First-principles data

When the reaction SiH3CH3* → SiH2CH3* + H* on Si-terminated C54-TiSi2(111) precovered with 5.9 I per nm² (1.36 nm² cell) is calculated with harmonic transition-state theory on r2SCAN+rVV10//rev-vdW-DF2 (remark: the same calculation in rev-vdW-DF2 missed its lab check on clean surfaces' barriers; the layer has a lower arrangement that the search missed; the layer rearranges into a higher form than its reference, and a lower one may exist), the 200 °C forward rate constant, log10(k/s⁻¹) is 3.8, the 300 °C forward rate constant, log10(k/s⁻¹) is 5.0, the 400 °C forward rate constant, log10(k/s⁻¹) is 5.9 and the log10 γ (reaction probability per gas-phase collision with the surface, no blocking by the layer, 300 °C) is -7.7.
We ran PBEsol on Sn diffusion along the Σ3(112)[1-10] symmetric tilt GB in bcc Mo (remark: the same calculation in r2SCAN missed its lab check) and found that its Arrhenius activation energy for diffusion along [1-10], including any point-defect formation term is 3.85 eV, its Arrhenius activation energy for diffusion along [11-1], including any point-defect formation term is 3.56 eV, its change in diffusion activation energy from bulk to boundary (direction of lowest activation energy) is -0.43 eV and its ΔQ + E_seg for the direction of lowest activation energy, with ΔQ = Q_gb − Q_bulk is -0.66 eV.
When an O atom (bonded to 1 In and 2 Ga; 3.18 Å from the defect) at an O vacancy holding two H (charge +2; as one H on metal and a hydroxyl; the missing O was bonded to 3 Ga; nearest metals Ga at 1.9 Å, Ga at 2.0 Å, Ga at 2.4 Å, In at 3.3 Å and Ga at 3.3 Å) in a-In-Ga-O (cation ratio In:Ga = 1:1) is calculated with r²SCAN (remark: such values missed their lab check; a learned potential made the glass), the electric quadrupole coupling constant C_Q of the O-17 nucleus is 5.54 MHz and the electric-field-gradient (EFG) asymmetry η is 0.74.
When the etch step (*Ge)GeCl3 + H(g) → *Ge• + GeHCl3(g) (H• breaking the last Ge-Ge back bond) on Ge(111), with one H on each top Ge atom (1.25 nm² cell) is calculated with RPBE//r2SCAN+rVV10 (remark: r2SCAN+rVV10 missed its lab check on barriers; its electronic state is in doubt; semilocal DFT tends to lower or remove radicals' barriers), the activation barrier relative to the adsorbed state is 0.29 eV, the TS energy relative to separated reactants is 0.36 eV, the E_TS − E_products(ads) is 1.84 eV and the effective activation energy E_a,eff (largest uphill climb from any state to a later one, desorption included) is 0.36 eV.
When zinc-doped Hf0.5Zr0.5O2 in the polar Pca2_1 phase, Zn on 3.12% of cation sites with compensating V_O on 1.56% of O sites (biaxially strained (+2%) (001) film, single Zr16Hf15ZnO63 SQS, coherent polarization reversal, O-crossing path through Pbcm (cation planes traversed)) is calculated with HSE06 on r2SCAN+rVV10 geometries, the theoretical electronic band gap (at the transition state) is 4.66 eV.
When the reaction CpH* → cyclo[CCH2CHCHCH]* + H* on Hf/N-terminated HfN(100) is calculated with optB88-vdW//rev-vdW-DF2 (remark: the same calculation in rev-vdW-DF2 missed its lab check), the activation energy from the adsorbed reactant is 1.71 eV and the E_TS − E(gas-phase reactant) is -0.22 eV.
When the reaction Ru(CO)5* + O* → Ru(CO)4* + CO2* on Ru(0001) precovered with 5.0 O per nm² (1.59 nm² cell) is calculated with r2SCAN+rVV10//rev-vdW-DF2 (remark: the same calculation in rev-vdW-DF2 missed its lab check on clean surfaces' barriers; the barrier may be far too high, as the path may not begin at the reactant's lowest pose; the clean surface was searched harder than the layer; the clean surface's cell may differ in width; the clean surface's value is doubtful), the difference in gas-referenced transition-state energy between the covered and clean surfaces (covered − clean) is 2.51 eV.
We ran harmonic transition-state theory on RPBE//rev-vdW-DF2 on the SiH3Cl* → SiH3* + Cl* step on PtSi(011) with Si termination, axes b < a < c, and 5.1 F per nm² preadsorbed (lateral cell area: 1.58 nm²) (remark: the surface itself rearranges; the layer rearranges into a higher form than its reference, and a lower one may exist) and found that its log10 k_b (s⁻¹ per site, unit coverages) at 300 °C is 0.1.
We ran HSE06 on r2SCAN+rVV10 geometries on ZrO2:Sn (Pca2₁, Sn on 6.25% of cation sites) (biaxially strained (0%) (001) film, single Zr30Sn2O64 SQS, coherent polarization reversal, O-crossing path through Pbcm (cation planes traversed)) and found that its theoretical electronic band gap (at the transition state) is 5.35 eV.
We ran HSE06 on interstitial H (charge 0; as H on metal; nearest metals Ga at 1.8 Å, Ga at 2.2 Å, Ga at 2.6 Å, Ga at 2.8 Å and Ga at 3.4 Å) in amorphous Ga2O3 (remark: not checked against measurements; a learned potential made the glass) and found that its energy above the mean of the adjacent charge states, positive if this form is never stable, only the hydride counted at -1 is 2.35 eV.
We ran RPBE on rescaled r2SCAN geometries on cleavage through a sheet of Ta on Cu sites in the (100) plane of Cu in Fm-3m (3.92 Ta per nm² or 1 per 4 primitive cells of the plane, neutral cell, cut between atomic planes 1.79 Å apart) (remark: not checked against measurements) and found that its relaxed W_sep (total for the two surfaces) is 2.94 J/m^2.
We ran DD-PBE0 on HSE06 geometries on Al on C's site next to Mg on C's site in C in Fd-3m (charge +1, spin 1, about C3v symmetry, nucleus: C with 4 C at 1.54 to 1.55 Å, 2.52 Å from the atom with the most spin, mean of 3 alike) and found that its ¹³C isotropic hyperfine parameter a_iso is 2.71 MHz, its ¹³C anisotropic hyperfine parameter b (A∥ = a + 2b) is -0.61 MHz and its Voronoi atomic spin population ρ is 0.010 electrons.
We ran r2SCAN ΔSCF on a defect pair of a gallium atom occupying a magnesium lattice site and a sodium atom occupying a magnesium lattice site (Ga_Mg–Na_Mg) in rock-salt magnesium oxide (charge 0, atom: Ga with 6 O at 2.00 to 2.07 Å, part of the defect) (remark: such values missed their lab check, which had only other elements) and found that its Ga 2p binding energy minus that of gallium substituting for magnesium in charge state +1 is -0.42 eV, its Ga 2p BE shift due to initial-state effects, relative to the Ga-on-Mg defect at q = +1 is -0.42 eV and its final-state contribution to the Ga 2p core-level shift relative to Ga on the Mg site in charge state +1 is 0.00 eV.
We ran r2SCAN+rVV10 on one NO molecule in vitreous As2Se3 (guest stationary in the most stable position of one cell, its centre 2.8 Å from the nearest atom of the empty glass, nearest guest–host pair N–Se at 2.75 Å) (remark: a learned potential made the glass; the search can miss sites where the gas takes an electron or reacts) and found that its rigid-host harmonic ω_max of the guest is 1810 cm-1, its harmonic vibrational frequency of the guest's 2nd highest mode with the glass atoms frozen is 260 cm-1, its 3rd highest harmonic frequency from the guest-only partial Hessian is 150 cm-1, its ω_harm of the guest (4th highest mode, fixed host) is 130 cm-1, its ω_harm of the guest (5th highest mode, fixed host) is 100 cm-1 and its ω_harm of the guest (6th highest mode, fixed host) is 90 cm-1.
When Si–N bond cleavage by aqueous OH⁻ in the silicon nitride cluster model SiF3-NHSiH3 (no further explicit waters, etchant at 1 mol/L, associative path) is calculated with LC-ωPBE-D3(BJ)/SMD//B3LYP-D4 (remark: this method missed its lab check; with so few waters the separated reactants lie too high, so the etchant seems too reactive), the ΔG(separated reactants → reactant complex) at 25 °C is -40.6 kJ/mol, the free energy of TS1 (Si–O formation with H transfer) relative to the isolated reactants at 25 °C is 12.7 kJ/mol, the ΔG(separated reactants → intermediate adduct) at 25 °C is -130.5 kJ/mol, the ΔG(TS2, Si–N cleavage + H transfer) vs. separated reactants at 25 °C is -14.7 kJ/mol and the G(product complex) − G(separated reactants) at 25 °C is -99.3 kJ/mol.
When S added to a regular C-C bond near the SiO2/4H-SiC polar-face interface (model 4) (1.1 Å into the 4H-SiC from its (0001) silicon-face interface with SiO2 (interface 1)) is calculated with r²SCAN (remark: one site in one model; one charge is only metastable; the defect moves or rebonds away from this site; the same calculation in HSE06 missed its lab check), the defect level (+2/+1) above E_V of 4H-SiC is -0.24 eV, the defect level (+2/0) above E_V of 4H-SiC is -0.26 eV, the defect level (+1/0) above E_V of 4H-SiC is -0.28 eV, the defect level (0/-1) above E_V of 4H-SiC is 3.83 eV and the defect level (0/-2) above E_V of 4H-SiC is 3.46 eV.
We ran rev-vdW-DF2 on the band of the antisymmetric Si-C stretch of CH3 bonded to Si (mixed with the rock of CH3 bonded to Si; 2 modes per cell) at the reacting site after the step O-H* + SiMe3(NMe2) → O-SiMe3* + HNMe2 on hydroxylated monoclinic ZrO2(-111), with 4.5 bridging OH per nm² (1.3 nm² cell) (remark: such values missed their lab check in r2SCAN+rVV10; the product may have lower forms) and found that its harmonic band position averaged over modes with intensities as weights is 666 cm-1.
We ran DD-r2SCAN on a zinc atom occupying a hafnium lattice site (Zn_Hf) in zircon-type hafnium silicate (spin magnetic moments of 0 and 1 μB in charge states 0 and -1, respectively, metastable in charge state -1) (remark: one charge is never the lowest (negative U)) and found that its configuration-coordinate difference ΔQ between the q = 0 and q = -1 equilibrium geometries is 6.35 amu^½ Å and its peak atomic displacement for the 0/-1 charge-state pair is 0.90 Å.
When an As vacancy with added 2 H near the interface of Al2O3 on cation-terminated In0.5Ga0.5As(001) (2.0 Å into the In0.5Ga0.5As from interface 1, the upper cation-terminated (001) face of In0.5Ga0.5As against Al2O3) is calculated with HISS (remark: one site in one model; a metastable level in HSE06; includes a wider rearrangement of the stack; the same calculation in HSE06 missed its lab check), the energy of the 0/-1 transition level relative to the valence-band edge of In0.5Ga0.5As is 0.73 eV.
When a single Sb adatom at a B step (with a triangular microfacet) of Au(111) is calculated with r2SCAN+rVV10, the first-neighbor distance to Au at the foot of the step is 2.74 Å, the Bader partial charge at the base of the step is 0.54 e and the absolute Hirshfeld spin magnetic moment at the base of the step is 0.00 μB.
When an O atom (neighbours Ga at 1.82 Å (which has 4 O), Ga at 1.92 Å (5 O), Ga at 1.98 Å (5 O)) in a-Ga-Zn-O (cation ratio Ga:Zn = 5:1) (no defects, quench #6, broadening = 1 eV, energy calibrated to expt. ZnO peak) is calculated with r2SCAN with half a core hole (remark: such values missed their lab check; a learned potential made the glass), the O K-edge onset energy (σ = 0.25 Mb) is 532.67 eV, the centroid energy of the O K-edge absorption spectrum between 528 and 548 eV is 539.31 eV, the O K-edge XANES peak energy (peak 1 of 3) is 535.0 eV, the energy of the 2nd of 3 maxima in the oxygen K-edge X-ray absorption spectrum is 539.7 eV and the energy position of peak 3 of 3 in the O K-edge absorption spectrum is 542.7 eV.
When the reaction Al(hfac)I* → Al(hfac)* + I* on Al/Cu-terminated θ-CuAl2(101) (hfac: hexafluoroacetylacetonate) is calculated with harmonic transition-state theory on rev-vdW-DF2 (remark: this method missed its lab check on barriers), the 200 °C forward rate constant, log10(k/s⁻¹) is 9.5, the 300 °C forward rate constant, log10(k/s⁻¹) is 10.1, the 400 °C forward rate constant, log10(k/s⁻¹) is 10.5 and the log10 k_b (s⁻¹ per site, unit coverages) at 300 °C is 10.7.
We ran HSE06 on a defect pair of a gallium atom occupying a hafnium lattice site and a nitrogen atom occupying an oxygen lattice site (Ga_Hf–N_O) in ordered Hf0.5Zr0.5O2 in Pc (polar orthorhombic phase, Hf and Zr in alternate (001) planes, charge +3, spin 1/2, on the O site with 1 Hf and 2 Zr at a mean 2.11 Å, about C1 symmetry, nucleus: Ga with 4 O at 1.84 to 1.97 Å and 1 N at 1.93 Å, part of the defect, 1.93 Å from the atom with the most spin) and found that its C_Q(⁶⁹Ga) is -33.1 MHz, its EFG asymmetry (V_xx − V_yy)/V_zz is 0.64, its Voronoi atomic spin population ρ is 0.023 electrons, its l = 0 projected spin population in the atom's PAW sphere is 0.008 electrons, its p-projected spin magnetization within the atom's PAW sphere is 0.016 electrons and its integrated d spin density inside the atomic PAW sphere is 0.008 electrons.
We ran ωB97X-D3(BJ) on the reactant-side complex in the gas-phase protolytic ligand exchange SnCl4 + (CH3)2NNH2 → Sn(CH3N(CH3)NH)Cl3 + HCl (in the singlet electronic state) and found that its d(H–Cl) for the bond formed by the reaction is 2.57 Å and its MBO(H–Cl) for the bond formed during the reaction is 0.04.